| Compound | Symmetry | Functional | Remark | Result |
|---|---|---|---|---|
| NiS4Sc2 | Imma, #74 | r2SCAN | - | maximum on-site magnetic moment 1.47 μ_B; magnetization 0.00 T |
| Fe2InZr2 | Cmmm, #65 | r2SCAN | the magnetic order is undecided | maximum on-site magnetic moment 2.26 μ_B; magnetization 0.00 T; magnitude of the spin polarisation P at the Fermi energy 0.00 %; lowest energy among non-FM spin configurations, referenced to FM 0.0 meV per magnetic atom |
| AlBaO4 | P-3m1, #164 | r2SCAN | the magnetic order is undecided | maximum on-site magnetic moment 0.24 μ_B; magnetization 0.16 T; magnitude of the spin polarisation P at the Fermi energy 100 %; lowest energy among non-FM spin configurations, referenced to FM 4 meV per magnetic atom |
| Ga2Ni2O5 | Pmma, #51 | r2SCAN+U | - | maximum on-site magnetic moment 1.68 μ_B; magnetization 0.00 T; lowest energy among non-FM spin configurations, referenced to FM -80 meV per magnetic atom |